Simulation summary

The bound Ar–vacancy pair, with the vacancy on the Ni site, in Ni2Al3 (space group P-3m1) was studied in PBEsol on rescaled r2SCAN geometries (remark: not checked against measurements), where its log10 of the vacancy concentration per host atom required to trap 50% of the Ar at 100 °C equals -17.9, its log10 of the vacancy concentration per host atom required to trap 50% of the Ar at 400 °C equals -10.3 and its log10 of the vacancy concentration per host atom required to trap 50% of the Ar at 800 °C equals -6.8.